Simulation summary

Al3Sc6InGa2N12 in P-1, no. 2; DFT (PBEsol); calculated VBM–CBM gap 1.18 eV
Sc6IrCo5 in Cmmm, no. 65; SevenNet-0 (machine-learned potential) (remark: without LO-TO splitting); highest-frequency Γ mode without LO–TO splitting 261 1/cm
Ta3NbC2N2 in P3m1, neutral C-on-N antisite (next to 4 Ta), 32-atom cell, from the pure elements; r2SCAN meta-GGA; defect formation energy 1.54 eV
NaMg2InSe4 in I-42m, no. 121, (100) surface, 15.6 Å thick; HSE06 hybrid DFT; IP 6.10 eV